Calculated properties

At the DD-RSH-CAM level, N_i in stibnite (Sb2S3) shows a closest nitrogen–sulfur distance, charge state +5 of 1.60 Å, a closest nitrogen–sulfur distance, charge state +4 of 1.64 Å, a closest nitrogen–sulfur distance, charge state +3 of 1.68 Å, a closest nitrogen–sulfur distance, charge state -1 of 1.68 Å and a closest nitrogen–antimony distance, charge state -3 of 2.02 Å.